Calculations on Be$_{2}$Ge$_{2}$AsP$_{3}$ (100) (C2) (outermost layer half a layer of P, subsurface BeGe) with r2SCAN yield a surface energy of 1.25 J/m2.
Calculations on SrMg$_{2}$Ir (010) (Cmcm) (outermost layer Sr, subsurface 2 Mg) with r2SCAN yield a surface energy of 0.61 J/m2.
Calculations on the (100) surface of DyCrB4 (Pbam) (ending in B (out of DyCrB2) over B, DyCrB (out of DyCrB2) and B) with r2SCAN yield a surface energy of 3.16 J/m2.
With r2SCAN, we obtain for M-LiTa$_{3}$O$_{8}$ (22-1) (outermost layer O, subsurface O, 2 O, O, O and LiTa$_{3}$) a surface energy of 1.04 J/m2.